First-principles data

Within HSEsol, Rh substituting for Pb in tetragonal PbTiO3 in P4mm (1 in 8) is found to have a calculated energy separation between the highest filled and lowest empty states of 2.081 eV, a total magnetic moment per cell of 1 μB and a maximum local spin moment of 0.836 μB.
A (110)-oriented surface of Hf₂Zr₂N₃ in C2/m, monoclinic (9.2 Å thin film) was studied in HSE12s+SOC (remark: doubtful: it includes the strain energy of another functional's geometry), where its E_surf equals 2.46 J/m2.
A phosphorus-for-nitrogen substitution (P_N) (site 3 of 3) in Nb₂W₅C₂N₅ in P6̄m2, hexagonal (doped with 20% phosphorus) was studied in PBEsol, where its electronic density of states near the Fermi level (within about 0.4 eV) equals 0.321 states/eV per atom.
Within r²SCAN+rVV10, a (100)-oriented surface of CrB-type YGe in Cmcm, orthorhombic (4.2 Å thin film) is found to have an electronic density of states near the Fermi level (within about 0.2 eV) of 0.537 states/eV per atom.
Within r2SCAN, a (010)-oriented surface of SrMgH₄ in Cmc2₁, orthorhombic (13.3 Å thin film) is found to have an E_surf of 0.39 J/m2.
A (112̄0)-oriented surface of MgInVCl₆ in P312, trigonal (6.3 Å thin film) was studied in r2SCAN (remark: doubtful: the reference from which the result counts may be unsound), where its E_surf equals 0.17 J/m2.
Within HSE12s, Y3RhPd2In2Sn in Amm2 is found to have an electronic density of states near the Fermi level (within about 0.2 eV) of 0.557 states/eV per atom.
A neutral Ge interstitial in Ba9Ge4O in C2/m (28-atom cell) was studied in r2SCAN, where its calculated maximum gap around the Fermi energy equals 0.282 eV and its calculated energy separation between the highest filled and lowest empty states equals 0.000 eV.
Within PBEsol, Nb2PtNi in P4/mmm is found to have an electronic density of states near the Fermi level (within about 0.4 eV) of 0.722 states/eV per atom.
A (010)-oriented surface of In₃Al₂As₄Sb in Imm2, orthorhombic (6.4 Å thin film) was studied in HSEsol+SOC, where its calculated minimum direct band gap equals 1.027 eV.
The (100) surface of Pt2Pd4In in C2/m (8.6 Å film) was studied in mBEEF (remark: doubtful: it includes the strain energy of another functional's geometry), where its E_surf equals 1.69 J/m2.
Within r²SCAN+SOC, a (101̄1)-oriented surface of Y₂Pd₆B in R3̄m, rhombohedral (9.7 Å thin film) (remark: doubtful: it includes the strain energy of another functional's geometry) is found to have an E_surf of 1.29 J/m2.
Within r2SCAN, an antimony-for-silicon substitution (Sb_Si) in zircon (ZrSiO₄) (1-in-6 replacement) is found to have a ΔE_sub of 8.51 eV.
Within BLYP, TaVMo in Imma is found to have an electronic density of states near the Fermi level (within about 0.4 eV) of 0.647 states/eV per atom.
VFe₂SnPb₂ in Amm2, orthorhombic was studied in r2SCAN, where its theoretical density equals 9.464 g cm⁻³, its avg. NN distance rNN equals 2.710 Å, its lattice parameter a equals 4.566 Å, its b-axis lattice constant equals 5.426 Å, its lattice parameter c equals 9.854 Å and its average nearest-neighbor distance around Sn (CN = 6) equals 2.768 Å.
Within LDA, a zinc-for-bismuth substitution (Zn_Bi) (next to 3 S) in Bi₃Te₂S in P3̄m1, trigonal (1-in-18 replacement) is found to have a calculated energy separation between the highest filled and lowest empty states of 0.000 eV.
Within optPBE-vdW, an iodine-for-selenium substitution (I_Se) in Pd₅HgSe in P4/mmm, tetragonal (1-in-4 replacement) is found to have an electronic density of states near the Fermi level (within about 0.4 eV) of 0.412 states/eV per atom.
HgZn₂Te₃ in P3m1, trigonal was studied in Stillinger-Weber (force field), where its mean atomic volume equals 30.0 Å^3/atom.
Ca₂Rh₂Sb in C2/c, monoclinic was studied in PET-OMat-S (machine-learned potential), where its arithmetic mean of the Voigt and Reuss shear moduli equals 29.89 GPa, its Hill-averaged Young's modulus equals 78.55 GPa, its Poisson's ratio (Voigt–Reuss–Hill average) equals 0.314, its aggregate compressional wave velocity VP equals 4.279 km/s, its shear sound speed (polycrystalline) equals 2.227 km/s and its Debye temperature from elastic constants equals 262.9 K.
Within OFR2, Sn2S3 in C2/m is found to have an electronic density of states near the Fermi level (within about 0.4 eV) of 0.327 states/eV per atom.
A (101̄0)-oriented surface of LaPd₂Ga in P6₃/mmc, hexagonal (11.4 Å thin film) was studied in r²SCAN+SOC (remark: doubtful: it includes the strain energy of another functional's geometry), where its E_surf equals 1.43 J/m2.
Mg₂CdZn₂O₅ in R3̄m, rhombohedral was studied in r2SCAN, where its lattice parameter a equals 3.058 Å and its lattice parameter c equals 37.77 Å.
A (001)-oriented surface of LaPd₂Au in Pmma, orthorhombic (13.7 Å thin film) was studied in r2SCAN, where its electronic density of states near the Fermi level (within about 0.2 eV) equals 0.380 states/eV per atom.
A (112̄0)-oriented surface of Mn₃Fe₃Co in R3m, rhombohedral (3.6 Å thin film) was studied in r2SCAN (remark: not the ground state), where its net spin moment equals 3.28 μB per atom.